Simulation summary

[GAM] ordered Cd₀.₂₅Hg₀.₇₅S (R3m), ε_[112̄0] = +1.2%, uniaxial (remark: doubtful: the gap is so narrow that the bands may be crossed or inverted): calculated band gap = 0.06 eV
[r²SCAN] HfZrMo4O16 (Pm), -0.8% biaxial strain in the (001) plane: longest Mo–X distance (X = first-shell neighbor) = 1.815 Å, perpendicular strain ε⊥ along the (001) normal = 0.596 %
[LDA] lithium rhenium selenide (Li₂ReSe₃) (R3̄c): calculated band gap = 0.00 eV
[GGA-PBEsol] magnesium scandium oxide (Mg₂Sc₆O) (Fm3̄m), pressure: 6 GPa: volume per atom = 18.8 Å³/atom
[MACE-MPA-0 (machine-learned potential)] La-Co-Ir compound LaCoIr (Imma): lowest zone-center optical phonon frequency (negative if imaginary) = 59.12 cm-1
[HSE] NaSrHfNbO6 (P42/mmc): calculated band gap = 3.92 eV
[MACE-MPA-0 (machine-learned potential)] strontium aluminum platinum oxide (SrAl₂PtO₆) (R3̄): lowest zone-center optical phonon frequency (negative if imaginary) = 90.45 cm-1
[rSCAN] LiBSe₂ (I4̄2d), ε_[001] = -1.5%, uniaxial: volume per atom = 17.7 Å³/atom
[HSEsol] ordered Sr₀.₂₅Ca₀.₇₅Cu (P3m1), uniaxial [11̄00] strain of +2%, laterally clamped: calculated band gap = 0.00 eV
[rVV10] Mo₂Ti₂S₃Te₅ (P3m1): volume per atom = 24.0 Å³/atom
[rSCAN] CoRh₃As₄S₄ (R3): hole effective mass mh* harmonically averaged over directions = 0.441 m_e
[LDA] InAlS₂Se (Cmc2₁), +3% equibiaxial strain in (010): effective mass of electrons = 0.20 m_e